Crystal  System  Functional  Remark  Result
bare Cu(111) slab  reaction [C3H7O]* + Ru(EtCp)2 → EtCp* + [C3H7O]Ru(EtCp) (Ru(EtCp)2 = bis(ethylcyclopentadienyl)ruthenium) at a full inhibitor layer of isopropanol (bound by iPrOH → C3H7O* + ½ H2; 3.4 per nm²), 1.48 nm² supercell, gas pressure 10 Pa  transition-state theory on optB88-vdW//r2SCAN+rVV10  not checked against measurements; a lower path may exist; an inhibitor lifts off the surface, over an unknown barrier; from a constrained structure, not a true saddle; includes a rearrangement of the surface; the products lie above the transition state; the top may be a constrained point on the way into the layer; with estimated vibrations  common logarithm of the net per-site reaction rate in s⁻¹ at 150 °C, competition from other reactions ignored -24.3; common logarithm of the net per-site reaction rate in s⁻¹ at 250 °C, competition from other reactions ignored -19.0; common logarithm of the net per-site reaction rate in s⁻¹ at 350 °C, competition from other reactions ignored -15.4
a-SiO2 with an OH site density of 4.1 sites/nm²  reaction O-[C5H10F3Si]* + Ru(EtCp)2 → O-Ru(EtCp)* + [C5H10F3Si]EtCp (Ru(EtCp)2 = bis(ethylcyclopentadienyl)ruthenium) at a full inhibitor layer of (dimethylamino)dimethyl(3,3,3-trifluoropropyl)silane (bound by SiMe2(C2H4CF3)(NMe2) + H* → SiC5H10F3* + C2H7N; 2.1 per nm²), less one molecule per cell,, 1.45 nm² supercell, gas pressure 10 Pa  transition-state theory on HSE06-D3(BJ)//r2SCAN+rVV10  not checked against measurements; a higher saddle may lie on the way; an unconfirmed saddle; one patch of a glass that a learned potential made; the separated products may be too high; the slab has a lower form; with estimated vibrations  common logarithm of the net per-site reaction rate in s⁻¹ at 150 °C, competition from other reactions ignored -39.3; common logarithm of the net per-site reaction rate in s⁻¹ at 250 °C, competition from other reactions ignored -32.4; common logarithm of the net per-site reaction rate in s⁻¹ at 350 °C, competition from other reactions ignored -27.7
a-HfO2 with 6.7 F/nm²  reaction [C2H6N]* + MoO2Cl2 → Cl* + [C2H6N]MoO2Cl at a full inhibitor layer of (dimethylamino)trimethylsilane (bound by SiMe3(NMe2) + F* → C2H6N* + SiC3H9F; 2.5 per nm²), 1.19 nm² supercell, gas pressure 10 Pa  transition-state theory on rev-vdW-DF2//r2SCAN+rVV10  not checked against measurements; from a constrained structure, not a true saddle; one patch of a glass that a learned potential made; the slab has a lower form; with estimated vibrations  common logarithm of the net per-site reaction rate in s⁻¹ at 250 °C, competition from other reactions ignored -3.0; common logarithm of the net per-site reaction rate in s⁻¹ at 400 °C, competition from other reactions ignored -2.5; common logarithm of the net per-site reaction rate in s⁻¹ at 550 °C, competition from other reactions ignored -2.2
pristine TiN(100)  reaction RuO4 → RuO3* + O* at a full inhibitor layer of (dimethylamino)dimethyl(octyl)silane (bound by SiMe2(nOct)(NMe2) → SiC12H28N* + ½ H2; 1.1 per nm²), 1.78 nm² supercell, gas pressure 10 Pa  transition-state theory on r2SCAN+rVV10  not checked against measurements; from a constrained structure, not a true saddle; other bonds change too; with estimated vibrations  common logarithm of the net per-site reaction rate in s⁻¹ at 150 °C, competition from other reactions ignored 4.3; common logarithm of the net per-site reaction rate in s⁻¹ at 250 °C, competition from other reactions ignored 4.3; common logarithm of the net per-site reaction rate in s⁻¹ at 350 °C, competition from other reactions ignored 4.2
bare Rh(111) slab  reaction MoO2Cl2 → MoOCl2* + O* at a full inhibitor layer of butanethiol (bound by BuSH → C4H9S* + ½ H2; 7.0 per nm²), 0.99 nm² supercell, gas pressure 10 Pa  transition-state theory on r2SCAN+rVV10  not checked against measurements; an inhibitor lifts off the surface, over an unknown barrier; from a constrained structure, not a true saddle; includes a rearrangement of the surface; r2SCAN+rVV10's magnetism here may be an artefact; the final products' energy is unknown; the inhibitors move aside, over an unknown barrier; with estimated vibrations  common logarithm of the net per-site reaction rate in s⁻¹ at 250 °C, competition from other reactions ignored -46.1; common logarithm of the net per-site reaction rate in s⁻¹ at 400 °C, competition from other reactions ignored -35.8; common logarithm of the net per-site reaction rate in s⁻¹ at 550 °C, competition from other reactions ignored -29.3
amorphous Al2O3 with 7.2 OH per nm²  reaction SiMe2(NMe2)2 → SiMe2(NMe2)* + NMe2* (with one of the surface's OH pulled off it and onto the Si in the product's settled form, so that the unit has no bond to the surface; SiMe2(NMe2)2 = bis(dimethylamino)dimethylsilane), 1.11 nm² cell, gas at 10 Pa  transition-state theory on HSE06-D3(BJ)//r2SCAN+rVV10  r2SCAN+rVV10 missed its lab check on sticking probabilities; a product has no bond to the surface, and might desorb; one patch of a glass that a learned potential made; other bonds change too; the product can fall back, so it assumes a further step that takes 1 s; the saddle covers only part of the step; the slab has a lower form; with estimated vibrations  common logarithm of the net per-site reaction rate in s⁻¹ at 150 °C, competition from other reactions ignored -10.2; common logarithm of the net per-site reaction rate in s⁻¹ at 250 °C, competition from other reactions ignored -9.3; common logarithm of the net per-site reaction rate in s⁻¹ at 350 °C, competition from other reactions ignored -8.7; common logarithm of the net per-site reaction rate in s⁻¹ at 450 °C, competition from other reactions ignored -8.3
(0001) surface of wurtzite CoO bearing 5.7 bridging OH groups per square nanometre, representing cobalt native oxide  reaction [C4H9O3P]H* + Hf(NMe2)4 → [C4H9O3P]Hf(NMe2)3* + HNMe2 (Hf(NMe2)4 = tetrakis(dimethylamido)hafnium) at a full inhibitor layer of butylphosphonic acid (bound by BuPO3H2 → PC4H10O3* + H*; 2.8 per nm²), 1.40 nm² supercell, gas pressure 10 Pa  transition-state theory on r2SCAN+rVV10  not checked against measurements; a chelated product may be lower; a surface atom is drawn up, over an unknown barrier; an upper limit; with estimated vibrations  common logarithm of the net per-site reaction rate in s⁻¹ at 150 °C, competition from other reactions ignored 4.1; common logarithm of the net per-site reaction rate in s⁻¹ at 250 °C, competition from other reactions ignored 4.1; common logarithm of the net per-site reaction rate in s⁻¹ at 350 °C, competition from other reactions ignored 4.0
bare Ru(0001) slab  reaction TaCl5 → TaCl4* + Cl* at a full inhibitor layer of (dimethylamino)trimethylsilane (bound by SiMe3(NMe2) → SiC5H14N* + ½ H2; 1.9 per nm²), less one molecule per cell,, 1.57 nm² supercell, gas pressure 10 Pa  transition-state theory on rev-vdW-DF2//r2SCAN+rVV10  not checked against measurements; an unconfirmed saddle; the product can fall back, so it assumes a further step that takes 1 s; with estimated vibrations  common logarithm of the net per-site reaction rate in s⁻¹ at 250 °C, competition from other reactions ignored -0.2; common logarithm of the net per-site reaction rate in s⁻¹ at 400 °C, competition from other reactions ignored -0.1; common logarithm of the net per-site reaction rate in s⁻¹ at 550 °C, competition from other reactions ignored 0.1
bare W(110) slab  reaction [C4H11O3Si]H* + Hf(NMe2)4 → [C4H11O3Si]Hf(NMe2)3* + HNMe2 (Hf(NMe2)4 = tetrakis(dimethylamido)hafnium) at a full inhibitor layer of butyltrihydroxysilane (bound by Si(nBu)(OH)3 → SiC4H11O3* + ½ H2; 5.4 per nm²), 1.48 nm² supercell, gas pressure 10 Pa  transition-state theory on rev-vdW-DF2//r2SCAN+rVV10  not checked against measurements; from a constrained structure, not a true saddle; the final products' energy is unknown; with estimated vibrations  common logarithm of the net per-site reaction rate in s⁻¹ at 150 °C, competition from other reactions ignored -47.4; common logarithm of the net per-site reaction rate in s⁻¹ at 250 °C, competition from other reactions ignored -39.7; common logarithm of the net per-site reaction rate in s⁻¹ at 350 °C, competition from other reactions ignored -34.4
Mo(110), with half a layer of O in threefold hollows (2×1)  reaction MoO2Cl2 → MoO2Cl* + Cl* at a full inhibitor layer of butanethiol (bound by BuSH → C4H9S* + ½ H2; 5.0 per nm²), less one molecule per cell,, 1.82 nm² cell, gas at 10 Pa  transition-state theory on rev-vdW-DF2//r2SCAN+rVV10  not checked against measurements; from a constrained structure, not a true saddle; the product can fall back, so it assumes a further step that takes 1 s; the reference layer relaxed to a lower form; the top may be a constrained point on the way into the layer; with estimated vibrations  common logarithm of the net per-site reaction rate in s⁻¹ at 250 °C, competition from other reactions ignored -15.6; common logarithm of the net per-site reaction rate in s⁻¹ at 400 °C, competition from other reactions ignored -15.4; common logarithm of the net per-site reaction rate in s⁻¹ at 550 °C, competition from other reactions ignored -15.3
Si(110) surface with each topmost Si atom capped by one hydrogen atom  reaction Si-H* + GeCl4 → Si-Cl* + GeHCl3, 1.25 nm² supercell, gas pressure 10 Pa  transition-state theory on optB88-vdW//r2SCAN+rVV10  r2SCAN+rVV10 missed its lab check on sticking probabilities  common logarithm of the net per-site reaction rate in s⁻¹ at 150 °C, competition from other reactions ignored -14.9; common logarithm of the net per-site reaction rate in s⁻¹ at 250 °C, competition from other reactions ignored -12.0; common logarithm of the net per-site reaction rate in s⁻¹ at 350 °C, competition from other reactions ignored -10.0; common logarithm of the net per-site reaction rate in s⁻¹ at 450 °C, competition from other reactions ignored -8.5
bare Pt(111)  reaction Ru(EtCp)(NC4H4) → C11H12NRu* + H* (by C-H scission; Ru(EtCp)(NC4H4) = (ethylcyclopentadienyl)(pyrrolyl)ruthenium), 1.07 nm² cell, gas at 10 Pa  transition-state theory on optB88-vdW//r2SCAN+rVV10  r2SCAN+rVV10 missed its lab check on sticking probabilities; a lower, reacted state exists; its electronic state is in doubt  common logarithm of the net per-site reaction rate in s⁻¹ at 150 °C, competition from other reactions ignored 4.2; common logarithm of the net per-site reaction rate in s⁻¹ at 250 °C, competition from other reactions ignored 4.2; common logarithm of the net per-site reaction rate in s⁻¹ at 350 °C, competition from other reactions ignored 4.1; common logarithm of the net per-site reaction rate in s⁻¹ at 450 °C, competition from other reactions ignored 4.1
disordered RuO2 layer on Ru(0001), with 3.8 OH per nm² (a model of ruthenium's native oxide)  reaction C6H6N* + H2 → aniline + H* at a full inhibitor layer of aniline (bound by aniline + OH* → C6H6N* + H2O; 3.8 per nm²), 1.57 nm² supercell, gas pressure 10 Pa  transition-state theory on rev-vdW-DF2//r2SCAN+rVV10  r2SCAN+rVV10 missed its lab check on layers' densities and losses; its electronic state is in doubt; one patch of a glass that a learned potential made  common logarithm of the net per-site reaction rate in s⁻¹ at 150 °C, competition from other reactions ignored -4.5; common logarithm of the net per-site reaction rate in s⁻¹ at 250 °C, competition from other reactions ignored -3.2; common logarithm of the net per-site reaction rate in s⁻¹ at 350 °C, competition from other reactions ignored -2.3; common logarithm of the net per-site reaction rate in s⁻¹ at 450 °C, competition from other reactions ignored -1.7
amorphous Si3N4 with 4.3 NH2 and 4.3 NH per nm², carrying the product of N-H* + Ru(acac)3 → N-Ru(acac)2* + Hacac  reaction Ru(acac)2* + H2 → RuH(acac)* + Hacac, 2.33 nm² cell, gas at 10 Pa  transition-state theory on optB88-vdW//r2SCAN+rVV10  not checked against measurements; a higher saddle may lie on the way; an approximate top, which may be no true saddle; its edge-sharing tetrahedra may be unusually reactive; one patch of a glass that a learned potential made; the slab has a lower form  common logarithm of the net per-site reaction rate in s⁻¹ at 150 °C, competition from other reactions ignored -16.4; common logarithm of the net per-site reaction rate in s⁻¹ at 250 °C, competition from other reactions ignored -11.8; common logarithm of the net per-site reaction rate in s⁻¹ at 350 °C, competition from other reactions ignored -8.6; common logarithm of the net per-site reaction rate in s⁻¹ at 450 °C, competition from other reactions ignored -6.5